SevenNet-l3i5 (machine-learned potential) run on SrLi4CS (P-6m2) finished: volume per atom = 18 Å³/atom
PBEsol run on In2Au3Pd2Si3 (P2/m) finished: formation energy per atom = -0.2 eV per atom